Computed values

FrBe2BO3F2 (R32), -2% biaxial strain in the (0001) plane by PET-MAD-S 1.6+D3(BJ) (machine-learned potential) -> strain energy per atom 7.934 meV atom⁻¹, average in-plane normal stress (+ tensile, − compressive) -4.603 GPa